Calculated properties

Mg2(CH2O2N)(BO3) (C2) / r²SCAN+rVV10 / E_form -1.93 eV atom⁻¹